DFT results

r²SCAN on HSE06 geometries run on 4H-silicon carbide (#186), Cl_C-N_C pair, S = 1/2 defect in 4H, Q = +1, occupying two C_h sites, ~C1 symmetry finished: total spin population on the C atoms = 0.27 electrons, total spin population on the Cl atoms = 0.02 electrons, total spin population on the N atoms = 0.00 electrons, total spin population on the Si atoms = 0.70 electrons
r²SCAN+rVV10 run on amorphous HfSiO4, reaction Si-O + HCl → Si-Cl + H-O of one molecule with one Si-O bond, lowest found in a search over such bonds (remark: this method missed its lab check on reaction energies; a learned potential made the glass; the search is unsure in glasses with a metal; the attacked bond doesn't fully break) finished: net reaction energy E_rxn (reference: molecule in vacuum and empty glass matrix, negative values favorable) = -0.64 eV
HISS run on an O vacancy near the interface of SiO2 on the polar faces of 4H-SiC, 5.6 Å into the amorphous SiO2 from interface 2, the C face, (000-1), of 4H-SiC against SiO2, total charge 0, reaction: Si-Si + a free H atom → Si• + H-Si, or a bridge of H (remark: one path at one site in one model; not checked against measurements) finished: forward activation energy = 0.15 eV, reverse barrier = 1.31 eV, ΔE = E_final − E_initial = -1.16 eV
HSE06 ΔSCF on r²SCAN+rVV10 geometries run on amorphous Al2O3 with 7.2 OH per nm², C atom (bonded to 3 H and C; one of 4 alike) of intact adsorbed Hf(OEt)4, coverage 0.45 per nm² (remark: its lab check passed, but had no case like this; one small patch, and a learned potential made the glass; the surface is metastable, as it has a lower form; a bond of the surface opens) finished: BE(C 1s) relative to E_vac of the surface prior to adsorption (single-line experimental calibration) = 289.72 eV